Calculated properties

With HSE06, we obtain for MoNb₃Hf₂N₆ (Amm2, orthorhombic) ((001) in-plane biaxial strain of -2%) a density of electronic states g(E) within roughly 0.4 eV on either side of the Fermi level of 0.256 states/eV per atom, an energy difference ΔE with respect to the unstrained lattice of 18.83 meV atom⁻¹ and an average in-plane stress (tensile positive) of -14.55 GPa.
Calculations on VBaS₂H (P4/mmm, tetragonal) with N12 yield a density of electronic states g(E) within roughly 0.4 eV on either side of the Fermi level of 0.652 states/eV per atom and a largest local magnetic moment (spin contribution) of 1.556 Bohr magnetons.
Calculations on BaTa4S6 (P4/mmm) with LDA yield a density of electronic states g(E) within roughly 0.4 eV on either side of the Fermi level of 0.321 states/eV per atom.
With WC, we obtain for Ni₆SnCo (P4/mmm, tetragonal) a density of electronic states g(E) within roughly 0.4 eV on either side of the Fermi level of 1.154 states/eV per atom, a spin polarization near the Fermi level of -51.02 % and a largest local magnetic moment (spin contribution) of 1.794 Bohr magnetons.
With r²SCAN+D3(BJ), we obtain for SnHfTe₄ (P-3m1, trigonal) (pressurized to 8 GPa) a density of electronic states g(E) within roughly 0.4 eV on either side of the Fermi level of 0.334 states/eV per atom.
Calculations on Mo3GaC2 (P63/mmc) with PBEsol yield a density of electronic states g(E) within roughly 0.4 eV on either side of the Fermi level of 0.658 states/eV per atom, an arithmetic mean of the Voigt and Reuss shear moduli of 115.2 GPa, a Young's modulus E in the Hill approximation of 297.6 GPa, an elastic stiffness constant C11 of 390.5 GPa, an elastic stiffness constant C12 of 170.9 GPa and an elastic stiffness constant C13 of 166.8 GPa.
Calculations on Bi₂ScBa₇O₂ (I4/mmm, tetragonal) with vdW-DF-cx yield a density of electronic states g(E) within roughly 0.4 eV on either side of the Fermi level of 0.784 states/eV per atom.
With mTASK, we obtain for FeTa (Pm-3m, cubic) (magnetic configuration: parallel) a density of electronic states g(E) within roughly 0.4 eV on either side of the Fermi level of 0.622 states/eV per atom, a spin polarization near the Fermi level of 25.70 % and a largest local magnetic moment (spin contribution) of 2.307 Bohr magnetons.
Calculations on Mg₄La₃Sr (P4/mmm, tetragonal) with vdW-DF-cx yield a density of electronic states g(E) within roughly 0.4 eV on either side of the Fermi level of 1.040 states/eV per atom.
With r²SCAN, we obtain for Pb₂Sr₃Ba₃SbGe₃ (C2, monoclinic) ((010) in-plane biaxial strain of +2%) a density of electronic states g(E) within roughly 0.4 eV on either side of the Fermi level of 0.509 states/eV per atom, an energy difference ΔE with respect to the unstrained lattice of 6.024 meV atom⁻¹ and an average in-plane stress (tensile positive) of 1.300 GPa.
Calculations on WO2 (Pbcn) with LAK yield a density of electronic states g(E) within roughly 0.4 eV on either side of the Fermi level of 0.224 states/eV per atom.
With optB88-vdW, we obtain for Ga₂MnV₃C₂ (P3m1, trigonal) a density of electronic states g(E) within roughly 0.4 eV on either side of the Fermi level of 0.619 states/eV per atom, a spin polarization near the Fermi level of 3.58 % and a largest local magnetic moment (spin contribution) of 2.300 Bohr magnetons.
Calculations on AgPd₂La₈ (C2/m, monoclinic) with r²SCAN yield a density of electronic states g(E) within roughly 0.4 eV on either side of the Fermi level of 1.018 states/eV per atom.
With r²SCAN, we obtain for Ga₃Ir₃NbTa₂ (Amm2, orthorhombic) (Amm2-type order, 0% pairs of dissimilar atoms) a density of electronic states g(E) within roughly 0.4 eV on either side of the Fermi level of 0.348 states/eV per atom.
Calculations on NiW₅Nb₆ (Immm, orthorhombic) with HSE06 yield a density of electronic states g(E) within roughly 0.4 eV on either side of the Fermi level of 0.582 states/eV per atom.
Calculations on HfZrMoS6 (P312) with rev-vdW-DF2 (remark: doubtful: a missing or small moment may come from starting with too little spin, or none) yield a density of electronic states g(E) within roughly 0.4 eV on either side of the Fermi level of 0.613 states/eV per atom.